{"compound": "Ba3Si2O5Br4", "space_group": "P4212", "method": "r²SCAN", "energy of formation [eV per atom]": -2.86}
{"compound": "ZrZn3(100) slab", "space_group": "Pm-3m, #221", "method": "r²SCAN", "surface energy [J/m²]": 1.46}